| Compound | Space group | Case | Theory | Remark | Result |
|---|---|---|---|---|---|
| tetragonal Os2TaMg | P4/mmm, #123 | - | MS0 | - | DOS within ~0.4 eV of EF 0.619 states/eV per atom |
| Ni3InSnSe2 | R-3m | neutral Se vacancy, 28-atom cell | GAM | - | DOS within ~0.4 eV of EF 0.604 states/eV per atom |
| Zr5CN4 | Immm | neutral Zr vacancy (site 3 of 3), 30-atom cell | r²SCAN | - | DOS within ~0.4 eV of EF 0.254 states/eV per atom |
| hexagonal Ru6Ge2Si | P-62m, #189 | - | r²SCAN | - | DOS within ~0.4 eV of EF 1.153 states/eV per atom |
| tetragonal AlCuV2 | P4/mmm, #123 | - | HSEsol | - | DOS within ~0.4 eV of EF 0.633 states/eV per atom |
| monoclinic NbSi3C4 | Pm, #6 | nitrogen substituting for carbon (NC) (site 1 of 8), 1 of 16 replaced | HSE | - | DOS within ~0.4 eV of EF 0.148 states/eV per atom |
| triclinic Sn2Si5 | P1, #1 | germanium substituting for silicon (GeSi) (site 7 of 10), 1 of 20 replaced | r²SCAN | - | DOS within ~0.4 eV of EF 0.080 states/eV per atom |
| tetragonal AlMn2Ti | P4/mmm, #123 | rhenium substituting for manganese (ReMn), 1 of 16 replaced | SOGGA | - | DOS within ~0.4 eV of EF 0.718 states/eV per atom; near-EF spin polarization -49.77 %; net spin magnetic moment per cell 22.7 Bohr magnetons; maximum spin magnetic moment on a single atom 1.869 Bohr magnetons |
| tetragonal NiCo2W | P4/mmm, #123 | iron substituting for nickel (FeNi), 1 of 8 replaced | optB86b-vdW | doubtful: the average over energy may be far from the value at the Fermi level itself, and can even change the other way | DOS within ~0.4 eV of EF 0.791 states/eV per atom |
| cubic SnNb3 | - | - | vdW-DF3-opt1 | - | DOS within ~0.4 eV of EF 1.183 states/eV per atom |
| tetragonal BiSnCu2Au2 | I4mm, #107 | nickel substituting for gold (NiAu) (next to 1 Au, 4 Bi, 4 Cu and 1 Sn), 1 of 10 replaced | HSE12s | - | DOS within ~0.4 eV of EF 0.285 states/eV per atom |
| A15 SnV3 | Pm-3n, #223 | - | HISS | - | DOS within ~0.4 eV of EF 0.725 states/eV per atom |
| pyrite-type PdSe2 | - | cadmium substituting for palladium (CdPd), 1 of 8 replaced | HSE | - | DOS within ~0.4 eV of EF 0.421 states/eV per atom |
| hexagonal IrRu4 | P-6m2, #187 | palladium substituting for ruthenium (PdRu) (site 1 of 5), dopant: Pd, 12.5% | MS-PBEl | - | DOS within ~0.4 eV of EF 0.875 states/eV per atom |
| monoclinic Cu2Te | C2/m, #12 | - | rVV10 | - | DOS within ~0.4 eV of EF 0.268 states/eV per atom |
| tetragonal TiScO | P4/nmm, #129 | tin substituting for titanium (SnTi), 1 of 8 replaced | HSE | - | DOS within ~0.4 eV of EF 0.402 states/eV per atom |